Simulation summary

Y3NTe3 (P-62m)
functional: PBE
E_form: -1.48 eV per atom

tetragonal MnFePt₃Ni₃ (P4mm, #99)
functional: MACE-MPA-0 (machine-learned potential)
E_form: -0.19 eV per atom

monoclinic NbW₃Si₈ (C2/m, #12)
functional: PBE
E_form: -0.37 eV per atom

tetragonal Sr₂HfNbO₆ (P4/mmm, #123)
functional: PBE
remark: doubtful: it includes the strain energy of another functional's geometry
E_form: -3.05 eV per atom

Sr2HfZrO6 (I4/m)
functional: PBEsol
E_form: -3.46 eV per atom

Zr3HfO8 (R-3m)
functional: r2SCAN
remark: doubtful: it includes the strain energy of another functional's geometry
E_form: -3.77 eV per atom

In3GaSbAs3 (R3m)
functional: PBE
E_form: -0.23 eV per atom

Hf₃SnSSe₇, 2D sheet
functional: MACE-MPA-0 (machine-learned potential)
E_form: -1.11 eV per atom